Computed values

crystal	method	remark	E_B(Hf 4f7/2) (interior site ~7 Å deep, E_vac = 0, calibrated to one experimental line) [eV]
amorphous HfO2 surface with F at an areal density of 6.7 atoms/nm²	HSE06 ΔSCF on r2SCAN+rVV10 geometries	its lab check passed, but had no case like this; one small patch, and a learned potential made the glass; the surface is metastable, as it has a lower form; its calibration, in a metal, may not carry over	21.89